Crystal, System, Theory, Remark, Result
"bare cubic TaN(100), distorted", "Se atom (in HSe; bonded to H, and to 2 Ta of the surface) of reacted H2Se (split into HSe (on Ta) and H (on N)), coverage 0.65 per nm²", r2SCAN ΔSCF on r2SCAN+rVV10 geometries, "not checked against measurements; the thin slab distorts; the surface is metastable, as it has a lower form; the slab is probably too thin, so it may be 0.4 eV off; other products may be lower", "Se 3d5/2 BE shift from Se with 2 bonded H neighbors in H₂Se vapor (WF of the adsorbate-free surface added) -4.38 eV; initial-state Se 3d5/2 binding energy shift (vs. Se bound to 2 H in gaseous H₂Se, work function of the adsorbate-free surface added) -1.01 eV; final-state (FS) term of the Se 3d5/2 CLS (ref. Se bound to 2 H in H₂Se gas, adsorbate-free surface WF added) -3.37 eV"
bare Mo(110), "Se atom (bonded to 2 H, and to 2 Mo of the surface) of intact adsorbed H2Se, coverage 0.89 per nm²", PBEsol ΔSCF on r2SCAN+rVV10 geometries, "not checked against measurements; at best metastable, as a reacted form is lower", Se 3d5/2 BE shift from Se with 2 bonded H neighbors in H₂Se vapor (WF of the adsorbate-free surface added) -1.55 eV